Simulation summary

Compound & Space group & System & lab value & Theory & Remark & Result \\
\hline
cubic RuPd$_3$ & Pm-3m, #221 & - & - & HISS+SOC & without LO-TO splitting & top zone-centre optical mode 225 cm^-1 \\
orthorhombic WRh & Pmma, #51 & - & - & DFT-PBEsol & - & near-Fermi-level density of states (DOS, window half-width ≈ 0.2 eV) 0.700 states/eV per atom; mean Fermi velocity ⟨v$_F$⟩ 5.384 10⁵ m/s \\
tetragonal PbZnTe$_2$ & P-4m2, #115 & using the HgZnTe$_2$ cell parameters & - & hybrid DFT (HSE06) & - & computed smallest valence-to-conduction band gap at the same k-point 1.165 eV \\
monoclinic Ag$_2$Al$_2$SeS$_3$ & C2, #5 & - & - & hybrid DFT (HSE06) & - & atomic volume 22.2 Å3/atom \\
orthorhombic silicon carbide (SiC) & Imm2, #44 & - & SiC (4H, P63mc): band gap = 3.3 eV (approximate) & hybrid DFT (HSE06) & - & computed bandgap 1.04 eV \\
orthorhombic LaYCu$_2$Ga$_6$ & Amm2, #38 & - & - & MACE-MPA-0 (machine-learned potential) & without LO-TO splitting & top zone-centre optical mode 246 cm^-1 \\
tetragonal BeZn$_2$CdTe$_4$ & P-42m, #111 & - & - & evGW0@r2SCAN & - & computed bandgap 2.56 eV \\
CaGaH5 & P21 & +1% biaxial strain in the (001) plane & - & hybrid DFT (HSE06) & - & wavenumber of the lowest-lying optical phonon at the Brillouin zone centre (negative if imaginary) 63.65 cm^-1 \\
orthorhombic Ge$_2$Sn$_4$SiC & Amm2, #38 & - & - & hybrid DFT (HSE06) & - & polycrystalline transverse sound velocity 2.618 km s⁻¹; Debye temperature from elastic wave velocities 296.4 K \\
tetragonal NbNi$_4$ & I4/m, #87 & - & - & DFT (r2SCAN) & - & density ρ 9.260 g/cm3; avg. NN distance r$_{NN}$ 2.497 angstrom; length of lattice vector a 5.751 angstrom; c-axis lattice parameter 3.553 angstrom; mean distance between the niobium site and the 12 closest atoms 2.568 angstrom \\
tetragonal VPd$_2$Cu & P4/mmm, #123 & - & - & DFT (r2SCAN) & - & length of lattice vector a 2.736 angstrom; c-axis lattice parameter 7.279 angstrom; density ρ 9.976 g/cm3; avg. NN distance r$_{NN}$ 2.655 angstrom \\
trigonal HfVPtS$_6$ & P3m1, #156 & - & - & DFT (r2SCAN) & doubtful: it includes the strain energy of another functional's geometry & formation energy per atom -1.07 eV/atom \\